attack of OH⁻ on Si(OH)₃-C(SiH₃)₃ (a cluster representing SiC or SiCO) with Si–C cleavage in water, associative attack at 1 molar etchant, with 3 more water molecules included explicitly by ωB97M-V/SMD//B3LYP-D4 (remark: this method missed its lab check) => relative electronic energy of the pre-reactive complex (separated reactants set to zero) -94.2 kJ mol⁻¹, electronic energy of TS1 (Si–O bond formation) relative to the isolated reactants -40.4 kJ mol⁻¹, relative electronic energy of the adduct intermediate (separated reactants set to zero) -65.9 kJ mol⁻¹, electronic energy of TS2 (Si-C bond cleavage and H transfer) relative to the separated reactants -31.2 kJ mol⁻¹, ΔE_elec of the product complex vs. separated reactants -150.4 kJ mol⁻¹